First-principles data

Crystal, Symmetry, Method, Bulk elastic modulus [GPa]
cubic ordered In0.25Al0.75P, P-43m, r2SCAN, 84
rhombohedral Cu2Co3O5, R3m, r2SCAN+U, 171